Relaxed structures from a DFT study of Mo on Si's site at the 90° Shockley partial in Si (Fd-3m)

They can include metastable forms and reference structures, such as a clean host or a free molecule. Learned potentials proposed many of the starting structures, and made any amorphous part.

The defect in the dipole's cell (MoSi575, charge -1, net moment 1 μB), relaxed in r2SCAN:
576
Lattice="18.8602 -18.9094 0.0129 21.0645 18.9094 -0.0214 0 0 15.3992" pbc="T T T"
Si 19.628 -16.153 0.017
Si 21.817 -15.349 0.02
Si 15.045 -13.027 0.012
Si 21.733 -12.991 0.015
Si 17.27 -12.22 0.016
Si 23.919 -12.159 0.013
Si 10.543 -9.88 0.02
Si 17.255 -9.851 0.014
Si 23.903 -9.816 0.01
Si 19.484 -9.059 0.013
Si 19.526 -6.698 0.014
Si 26.143 -6.688 0.002
Si 8.259 -5.886 0.012
Si 15.072 -5.904 0.009
Si 21.756 -5.902 0.011
Si 28.355 -5.922 0.021
Si 28.419 -3.577 0.036
Si 8.185 -3.512 0.001
Si 15.175 -3.537 0.009
Si 21.874 -3.544 0.013
Si 3.676 -2.758 0.019
Si 17.452 -2.763 0.01
Si 24.11 -2.746 0.003
Si 30.59 -2.725 0
Si 17.75 -0.414 0.019
Si 24.414 -0.398 -0.004
Si 1.07 0.394 0.024
Si 19.991 0.391 0.005
Si 20.262 2.742 0.013
Si 26.985 2.717 0.011
Si 33.947 2.655 -0.009
Si 7.334 2.789 0.003
Si 13.742 2.888 0.019
Si 29.295 3.42 0.022
Si 22.51 3.54 0.017
Si 36.168 3.511 -0.003
Si 15.953 3.596 0.01
Si 29.343 5.817 0.031
Si 16.015 5.931 0.008
Si 22.617 5.899 0.01
Si 31.591 6.624 0.002
Si 18.226 6.701 0.005
Si 24.86 6.678 0.016
Si 18.249 9.047 0.002
Si 24.891 9.045 0.008
Si 13.85 9.817 0.019
Si 20.455 9.844 -0.001
Si 27.126 9.828 0.017
Si 13.828 12.148 0.042
Si 20.421 12.2 -0.008
Si 27.102 12.204 0.003
Si 22.629 12.993 -0.006
Si 22.533 15.352 -0.011
Si 3.338 -0.399 0.08
Si 7.625 0.426 0.074
Si 13.35 0.606 0.268
Si 31.312 -0.548 0.831
Si 11.135 0.612 1.259
Si 11.723 -3.429 1.81
Si 33.472 -0.634 1.762
Si 10.574 2.863 1.762
Si 16.297 -16.157 1.929
Si 18.502 -15.354 1.939
Si 18.411 -12.996 1.937
Si 25.021 -12.958 1.924
Si 13.885 -12.268 1.938
Si 20.62 -12.203 1.937
Si 13.889 -9.873 1.932
Si 20.597 -9.845 1.935
Si 27.19 -9.814 1.906
Si 16.13 -9.07 1.941
Si 29.409 -9.091 1.923
Si 9.428 -9.046 1.945
Si 22.806 -9.042 1.936
Si 29.41 -6.769 1.927
Si 16.171 -6.693 1.944
Si 22.843 -6.691 1.936
Si 9.435 -6.641 1.933
Si 18.42 -5.912 1.941
Si 25.059 -5.905 1.927
Si 11.689 -5.829 1.872
Si 25.157 -3.552 1.932
Si 4.832 -3.534 1.948
Si 18.531 -3.549 1.946
Si 33.783 -2.934 1.924
Si 20.784 -2.755 1.937
Si 14.063 -2.707 1.913
Si 21.037 -0.401 1.941
Si 27.612 -0.416 1.921
Si 23.295 0.397 1.911
Si 37.664 0.389 1.876
Si 16.968 2.744 1.939
Si 23.606 2.745 1.943
Si 4.067 2.761 1.934
Si 32.709 3.365 1.924
Si 19.194 3.537 1.94
Si 25.891 3.507 1.948
Si 6.219 3.608 1.906
Si 12.709 3.724 1.923
Si 32.709 5.784 1.923
Si 19.298 5.892 1.931
Si 25.977 5.878 1.942
Si 12.732 6.032 1.93
Si 14.949 6.728 1.933
Si 21.521 6.693 1.934
Si 8.339 6.771 1.862
Si 28.261 9.03 1.943
Si 14.955 9.056 1.936
Si 21.556 9.053 1.927
Si 17.155 9.838 1.925
Si 23.779 9.846 1.929
Si 17.12 12.18 1.916
Si 23.754 12.211 1.923
Si 19.308 12.986 1.916
Si 25.978 13.01 1.927
Si 19.209 15.338 1.903
Si 21.392 16.143 1.909
Si 21.05 18.5 1.907
Si 31.584 -5.95 1.971
Si 31.562 -3.597 1.982
Si 27.373 -2.775 1.955
Si 7.057 -2.707 1.958
Si 14.534 -0.379 2.015
Si 4.47 0.414 2
Si 16.755 0.391 1.968
Si 30.354 2.653 2.018
Si 28.241 6.633 1.965
Si 6.784 -0.341 2.108
Si 29.81 0.348 2.359
Si 11.235 -0.345 3.469
Si 34.338 0.352 3.726
Si 9.462 3.682 3.696
Si 26.091 -9.067 3.839
Si 12.776 -9.038 3.849
Si 12.796 -6.637 3.828
Si 28.314 -6.032 3.849
Si 10.662 -2.652 3.758
Si 36.614 -0.416 3.801
Si 1.078 0.401 3.835
Si 26.53 0.367 3.825
Si 33.982 2.707 3.825
Si 13.683 2.777 3.831
Si 36.205 3.53 3.834
Si 9.446 6.008 3.764
Si 18.241 9.027 3.845
Si 20.415 12.19 3.841
Si 27.144 12.257 3.849
Si 22.62 12.986 3.844
Si 22.519 15.343 3.834
Si 18.117 16.139 3.833
Si 19.631 -16.149 3.865
Si 21.819 -15.345 3.87
Si 15.061 -13.014 3.859
Si 21.727 -12.994 3.863
Si 17.284 -12.217 3.863
Si 23.92 -12.195 3.858
Si 10.546 -9.876 3.865
Si 17.263 -9.852 3.862
Si 23.891 -9.851 3.857
Si 19.489 -9.063 3.861
Si 19.528 -6.703 3.862
Si 26.1 -6.739 3.851
Si 15.059 -5.876 3.868
Si 21.753 -5.905 3.861
Si 8.322 -5.804 3.866
Si 28.342 -3.723 3.86
Si 34.835 -3.64 3.876
Si 15.136 -3.499 3.875
Si 21.863 -3.55 3.86
Si 8.31 -3.389 3.857
Si 3.653 -2.763 3.861
Si 24.09 -2.757 3.856
Si 17.432 -2.75 3.874
Si 3.317 -0.405 3.865
Si 17.725 -0.4 3.936
Si 24.308 -0.402 3.853
Si 13.434 0.419 3.908
Si 19.992 0.392 3.897
Si 20.267 2.744 3.868
Si 26.981 2.702 3.895
Si 7.287 2.892 3.859
Si 15.903 3.539 3.859
Si 22.514 3.542 3.865
Si 29.348 5.825 3.919
Si 15.995 5.888 3.853
Si 22.624 5.905 3.858
Si 31.603 6.629 3.856
Si 18.209 6.677 3.853
Si 24.868 6.692 3.859
Si 11.64 6.77 3.85
Si 11.639 9.09 3.853
Si 24.906 9.066 3.854
Si 13.852 9.83 3.852
Si 20.446 9.833 3.85
Si 27.146 9.866 3.858
Si 13.834 12.161 3.86
Si 16.029 12.935 3.857
Si 30.476 -2.852 3.97
Si 29.317 3.427 3.974
Si 7.694 0.601 4.126
Si 29.895 -0.62 4.547
Si 9.9 0.604 5.126
Si 27.703 -0.609 5.583
Si 10.438 2.848 5.629
Si 11.714 -3.438 5.744
Si 33.449 -0.437 5.712
Si 37.719 0.398 5.723
Si 8.351 6.746 5.715
Si 16.293 -16.156 5.789
Si 18.5 -15.358 5.794
Si 18.408 -13 5.793
Si 25.016 -12.946 5.798
Si 13.938 -12.211 5.786
Si 20.617 -12.21 5.791
Si 20.588 -9.854 5.79
Si 13.915 -9.835 5.774
Si 27.194 -9.829 5.76
Si 16.152 -9.052 5.786
Si 22.797 -9.06 5.783
Si 29.4 -9.067 5.789
Si 9.429 -9.049 5.792
Si 16.187 -6.684 5.783
Si 22.824 -6.714 5.787
Si 29.403 -6.745 5.793
Si 9.435 -6.648 5.788
Si 31.61 -6.011 5.809
Si 18.433 -5.908 5.787
Si 25.035 -5.942 5.779
Si 11.684 -5.836 5.767
Si 31.59 -3.688 5.832
Si 25.103 -3.606 5.786
Si 4.813 -3.546 5.78
Si 18.546 -3.55 5.789
Si 27.312 -2.897 5.774
Si 20.799 -2.753 5.791
Si 33.718 -2.805 5.766
Si 7.024 -2.708 5.773
Si 14.025 -2.701 5.824
Si 21.079 -0.404 5.81
Si 4.296 0.405 5.825
Si 23.319 0.401 5.803
Si 16.953 2.74 5.79
Si 4.065 2.77 5.785
Si 23.6 2.753 5.795
Si 19.186 3.531 5.789
Si 25.873 3.528 5.798
Si 32.858 3.505 5.788
Si 6.224 3.627 5.802
Si 12.653 3.578 5.756
Si 12.699 5.924 5.761
Si 19.294 5.89 5.781
Si 25.969 5.895 5.79
Si 32.781 5.879 5.777
Si 14.915 6.682 5.769
Si 21.519 6.687 5.783
Si 28.223 6.672 5.81
Si 14.94 9.02 5.766
Si 21.553 9.047 5.776
Si 28.254 9.056 5.789
Si 17.149 9.798 5.771
Si 23.776 9.839 5.778
Si 17.132 12.137 5.764
Si 23.747 12.203 5.77
Si 19.311 12.98 5.765
Si 25.967 13 5.77
Si 19.228 15.338 5.755
Si 21.41 16.145 5.764
Si 21.112 18.509 5.753
Si 6.512 -0.374 5.885
Si 16.599 0.398 5.862
Si 30.633 2.683 5.878
Si 14.273 -0.34 5.956
Si 31.269 0.376 6.116
Si 9.807 -0.376 7.312
Si 10.409 -2.683 7.599
Si 26.795 0.337 7.607
Si 34.514 0.36 7.623
Si 9.457 3.672 7.59
Si 9.436 5.995 7.642
Si 19.626 -16.152 7.725
Si 21.816 -15.351 7.724
Si 15.065 -13.003 7.719
Si 21.731 -12.993 7.718
Si 17.287 -12.207 7.721
Si 23.917 -12.163 7.715
Si 10.549 -9.867 7.719
Si 17.263 -9.841 7.717
Si 23.899 -9.821 7.712
Si 12.786 -9.056 7.702
Si 19.49 -9.054 7.716
Si 26.107 -9.039 7.687
Si 12.819 -6.67 7.679
Si 19.529 -6.693 7.718
Si 26.135 -6.699 7.703
Si 8.259 -5.884 7.712
Si 15.077 -5.9 7.711
Si 21.759 -5.9 7.716
Si 28.349 -5.937 7.719
Si 28.401 -3.594 7.727
Si 34.834 -3.648 7.657
Si 8.184 -3.51 7.7
Si 15.179 -3.533 7.712
Si 21.874 -3.541 7.721
Si 3.676 -2.756 7.724
Si 17.457 -2.76 7.716
Si 24.112 -2.749 7.716
Si 17.761 -0.412 7.73
Si 24.475 -0.406 7.675
Si 36.723 -0.416 7.667
Si 20.009 0.39 7.725
Si 20.263 2.742 7.716
Si 27.026 2.701 7.686
Si 34.007 2.698 7.72
Si 7.331 2.789 7.703
Si 13.739 2.888 7.719
Si 29.334 3.441 7.738
Si 22.511 3.538 7.72
Si 36.216 3.539 7.709
Si 15.949 3.598 7.708
Si 29.357 5.838 7.717
Si 16.012 5.934 7.702
Si 22.616 5.899 7.712
Si 31.608 6.641 7.703
Si 11.641 6.738 7.682
Si 18.224 6.7 7.706
Si 24.859 6.679 7.716
Si 18.249 9.044 7.703
Si 24.89 9.047 7.707
Si 11.642 9.061 7.687
Si 13.861 9.786 7.694
Si 20.454 9.846 7.7
Si 27.122 9.839 7.712
Si 13.853 12.106 7.698
Si 20.421 12.201 7.695
Si 27.099 12.212 7.7
Si 16.034 12.925 7.673
Si 22.628 12.996 7.697
Si 22.533 15.355 7.696
Si 18.121 16.129 7.674
Si 30.619 -2.882 7.794
Si 3.334 -0.398 7.793
Si 1.064 0.393 7.751
Si 7.62 0.426 7.773
Si 13.348 0.605 7.968
Si 31.179 -0.636 8.25
Si 11.132 0.611 8.958
Si 33.328 -0.631 9.373
Si 11.723 -3.428 9.509
Si 10.573 2.862 9.461
Si 18.411 -12.997 9.645
Si 25.019 -12.96 9.626
Si 13.89 -12.262 9.643
Si 20.62 -12.202 9.642
Si 13.893 -9.869 9.635
Si 20.599 -9.844 9.639
Si 27.186 -9.821 9.608
Si 16.133 -9.067 9.644
Si 29.401 -9.095 9.627
Si 9.43 -9.043 9.646
Si 22.809 -9.04 9.639
Si 29.405 -6.773 9.634
Si 16.175 -6.69 9.647
Si 22.849 -6.688 9.64
Si 9.436 -6.639 9.632
Si 18.424 -5.909 9.645
Si 25.067 -5.901 9.632
Si 11.689 -5.827 9.573
Si 25.173 -3.548 9.642
Si 33.781 -2.92 9.596
Si 20.795 -2.751 9.647
Si 14.063 -2.706 9.614
Si 21.095 -0.401 9.648
Si 23.387 0.385 9.627
Si 23.627 2.74 9.633
Si 4.067 2.76 9.638
Si 16.966 2.751 9.639
Si 32.725 3.378 9.637
Si 19.193 3.539 9.641
Si 25.912 3.491 9.635
Si 6.218 3.607 9.609
Si 12.707 3.724 9.623
Si 32.715 5.794 9.626
Si 19.297 5.893 9.632
Si 25.985 5.869 9.63
Si 12.731 6.031 9.629
Si 28.241 6.649 9.649
Si 14.949 6.725 9.63
Si 21.52 6.693 9.634
Si 8.337 6.766 9.564
Si 14.956 9.05 9.631
Si 28.26 9.041 9.631
Si 21.554 9.053 9.628
Si 17.154 9.836 9.624
Si 23.778 9.846 9.629
Si 17.118 12.178 9.62
Si 23.753 12.21 9.625
Si 19.307 12.985 9.619
Si 25.977 13.009 9.628
Si 19.206 15.336 9.613
Si 21.389 16.142 9.619
Si 21.041 18.498 9.645
Si 16.297 -16.161 9.656
Si 18.502 -15.355 9.652
Si 31.627 -6.104 9.654
Si 31.65 -3.809 9.651
Si 4.831 -3.534 9.651
Si 18.538 -3.545 9.651
Si 27.397 -2.776 9.662
Si 7.056 -2.707 9.659
Si 14.533 -0.378 9.714
Si 27.663 -0.426 9.653
Si 4.472 0.413 9.707
Si 16.752 0.396 9.669
Si 37.648 0.383 9.652
Si 30.378 2.668 9.722
Si 6.786 -0.341 9.81
Si 29.887 0.341 9.875
Si 11.233 -0.346 11.167
Si 9.463 3.679 11.397
Si 26.105 -9.046 11.541
Si 12.795 -6.637 11.529
Si 10.661 -2.653 11.458
Si 36.468 -0.438 11.524
Si 34.089 0.258 11.497
Si 13.682 2.777 11.53
Si 36.158 3.496 11.545
Si 9.446 6.004 11.465
Si 18.237 9.029 11.547
Si 24.908 9.06 11.549
Si 20.411 12.189 11.545
Si 27.145 12.252 11.548
Si 22.618 12.983 11.546
Si 22.515 15.339 11.54
Si 18.095 16.138 11.537
Si 19.635 -16.148 11.573
Si 21.822 -15.341 11.573
Si 15.039 -13.04 11.566
Si 21.732 -12.988 11.566
Si 17.266 -12.23 11.567
Si 23.926 -12.185 11.56
Si 10.546 -9.877 11.566
Si 17.257 -9.861 11.564
Si 23.903 -9.837 11.559
Si 19.486 -9.065 11.563
Si 12.773 -9.038 11.551
Si 19.534 -6.703 11.564
Si 26.13 -6.709 11.555
Si 28.345 -5.971 11.559
Si 15.058 -5.876 11.569
Si 21.762 -5.899 11.564
Si 8.323 -5.806 11.567
Si 28.415 -3.64 11.577
Si 34.81 -3.627 11.574
Si 15.136 -3.498 11.575
Si 21.884 -3.543 11.566
Si 8.31 -3.391 11.557
Si 30.648 -2.971 11.57
Si 3.651 -2.767 11.565
Si 17.431 -2.747 11.573
Si 24.119 -2.744 11.567
Si 3.322 -0.408 11.573
Si 17.732 -0.398 11.629
Si 24.424 -0.398 11.586
Si 1.086 0.401 11.551
Si 13.432 0.42 11.606
Si 20.006 0.391 11.586
Si 26.694 0.357 11.632
Si 33.924 2.649 11.555
Si 20.274 2.743 11.562
Si 26.997 2.712 11.59
Si 7.289 2.89 11.559
Si 15.9 3.546 11.56
Si 22.524 3.538 11.556
Si 29.341 5.846 11.592
Si 15.992 5.897 11.558
Si 22.628 5.902 11.553
Si 31.598 6.629 11.557
Si 18.207 6.679 11.554
Si 24.874 6.684 11.552
Si 11.639 6.767 11.551
Si 11.637 9.086 11.555
Si 13.86 9.795 11.565
Si 20.444 9.833 11.551
Si 27.148 9.86 11.557
Si 13.848 12.111 11.585
Si 16.019 12.942 11.552
Si 29.297 3.466 11.665
Si 7.7 0.6 11.826
Si 30.558 -0.669 11.896
Si 9.904 0.604 12.827
Si 10.441 2.848 13.33
Si 11.713 -3.439 13.443
Si 37.665 0.379 13.402
Si 8.351 6.745 13.414
Si 21.079 18.504 13.443
Si 16.274 -16.171 13.487
Si 18.485 -15.365 13.493
Si 18.403 -13.004 13.492
Si 25.018 -12.946 13.498
Si 13.897 -12.247 13.486
Si 20.615 -12.207 13.491
Si 13.899 -9.861 13.474
Si 20.595 -9.848 13.489
Si 27.193 -9.831 13.46
Si 9.427 -9.053 13.493
Si 16.137 -9.066 13.485
Si 29.396 -9.069 13.488
Si 22.806 -9.044 13.483
Si 9.434 -6.651 13.488
Si 16.181 -6.695 13.482
Si 22.849 -6.692 13.487
Si 29.398 -6.748 13.497
Si 31.606 -6.04 13.521
Si 18.428 -5.914 13.485
Si 25.065 -5.9 13.479
Si 11.682 -5.837 13.467
Si 31.61 -3.732 13.544
Si 4.816 -3.552 13.48
Si 18.544 -3.554 13.485
Si 25.181 -3.553 13.484
Si 20.797 -2.754 13.486
Si 27.4 -2.775 13.497
Si 33.702 -2.791 13.471
Si 7.026 -2.711 13.473
Si 14.023 -2.701 13.523
Si 27.951 -0.476 13.478
Si 32.952 -0.513 13.469
Si 21.083 -0.404 13.498
Si 4.311 0.406 13.522
Si 23.326 0.4 13.488
Si 30.481 2.53 13.524
Si 16.955 2.742 13.488
Si 4.071 2.771 13.484
Si 23.602 2.752 13.491
Si 32.732 3.42 13.486
Si 19.19 3.532 13.483
Si 25.872 3.53 13.495
Si 6.228 3.628 13.502
Si 12.655 3.578 13.457
Si 32.736 5.816 13.478
Si 12.7 5.923 13.462
Si 19.295 5.891 13.479
Si 25.969 5.894 13.488
Si 14.914 6.686 13.483
Si 21.522 6.684 13.479
Si 28.226 6.661 13.51
Si 14.937 9.024 13.492
Si 21.554 9.045 13.474
Si 28.255 9.046 13.49
Si 17.145 9.805 13.472
Si 23.779 9.833 13.475
Si 17.12 12.145 13.463
Si 23.749 12.197 13.468
Si 19.303 12.981 13.467
Si 25.97 12.993 13.471
Si 19.21 15.337 13.459
Si 21.396 16.143 13.463
Si 6.521 -0.376 13.585
Si 16.595 0.4 13.552
Si 14.27 -0.34 13.651
Mo 30.418 0.124 14.074
Si 9.811 -0.377 15.014
Si 34.367 0.307 15.225
Si 10.41 -2.685 15.299
Si 36.63 -0.422 15.323
Si 26.699 0.366 15.327
Si 9.46 3.673 15.289
Si 9.438 5.997 15.342
Si 12.778 -9.065 15.4
Si 26.11 -9.03 15.384
Si 12.815 -6.677 15.377
Si 34.811 -3.649 15.36
Si 11.643 6.738 15.381
Si 11.642 9.061 15.386
Si 16.021 12.929 15.377
Si 18.098 16.132 15.376
